Simulation summary

formula & space group & case & functional & result \\
\hline
CH3Cl & #14 & at a pressure of 4 GPa & rVV10 & cell volume per atom 9.5 Å³ per atom \\
CaMgCo4 & #216 & +1.5% [001] uniaxial strain, lateral dimensions fixed & PBEsol & calculated Eg 0.00 eV \\
Co5NiGe4 & #6 & - & SevenNet-l3i5 (machine-learned potential) & cell volume per atom 13.0 Å³ per atom \\
D019 Ti3In & P63/mmc & -1% uniaxial strain along [1-100] & PBEsol & cell volume per atom 17.3 Å³ per atom \\